First-principles data

According to SOGGA, La2Zn7Ag (Amm2, orthorhombic) has a formation enthalpy of -0.26 eV per atom. At the PBEsol level, a niobium atom occupying a hafnium lattice site (Nb_{Hf}) in K2HfTeO6 (Fm-3m, cubic) (1 in 4) shows a substitution energy E_sub of 2.74 eV. According to HSE06, an iron atom occupying a magnesium lattice site (Fe_{Mg}) in MgAl2O4 (magnesium aluminate) (Cmcm, orthorhombic) (1 in 6) (remark: doubtful) has a calculated largest Eg near the Fermi energy of 3.942 eV. At the PBEsol level, Cu2Pd4AuSn (Amm2, orthorhombic) shows an atomic volume of 14.7 Å3/atom. At the MACE-MPA-0 (machine-learned potential) level, Sr2CaP2O8 (R-3m) shows an incompressibility of 90 GPa. According to HSE06, the (100) facet of TaNi5 (C2/m, monoclinic) (11.4 Å film) has a calculated band gap of 0.00 eV. At the PBEsol+DMFT level, the (110) facet of ScV2 (I4/mmm, tetragonal) (9.0 Å film) shows a max. long-lived d moment (PM state) of 0.698 μ_B, a largest instantaneous d-shell magnetic moment of 2.127 μ_B and a quasiparticle mass renormalisation of 1.423. According to WC, a neutral vacant nickel site (Va_{Ni}) (next to 8 Ni, 2 Ta and 2 Zn) in TaNi6Zn (P4/mmm, tetragonal) (32-atom cell) has a near-Fermi-level density of states (DOS, window half-width ≈ 0.4 eV) of 0.848 states/eV per atom. According to LDA, Nb substituting for Sb (6-fold site) in Sb4Te3 (R-3m) (1 in 28) (remark: doubtful: it includes the strain energy of another functional's geometry) has a substitution energy E_sub of 0.62 eV. According to r2SCAN, the (001) facet of AgCu (P2_1/m, monoclinic) (17.9 Å film) has a workfunction of 4.31 eV. According to PBEsol, the (11-20) surface of PbSnTe2 (R-3m) (11.2 Å film) has a surface energy per unit area of 0.42 J/m2. According to LDA, Zr2Ta2MoC5 (Cm) has a near-Fermi-level density of states (DOS, window half-width ≈ 0.4 eV) of 0.314 states/eV per atom. At the HSE06 level, the (110) facet of Ta3VW4 (P4/mmm, tetragonal) (6.7 Å film) (remark: doubtful: it includes the strain energy of another functional's geometry) shows a surface energy per unit area of 3.27 J/m2. According to AM05, a scandium atom occupying a titanium lattice site (Sc_{Ti}) (site 2 of 2) in Hf2Ti2SSe7 (P3m1, trigonal) (12.5% Sc) (remark: doubtful: the average over energy may be far from the value at the Fermi level itself, and can even change the other way) has a near-Fermi-level density of states (DOS, window half-width ≈ 0.4 eV) of 0.226 states/eV per atom. According to r2SCAN+rVV10, Bi substituting for Sn in In2SnTeO8 (Cmmm) (1 in 4) has a substitution energy E_sub of 2.91 eV. At the HISS level, the (101) facet of Ca5PdAg4 (P4/mmm, tetragonal) (3.5 Å film) (remark: doubtful: it includes the strain energy of another functional's geometry) shows a surface energy per unit area of 0.77 J/m2.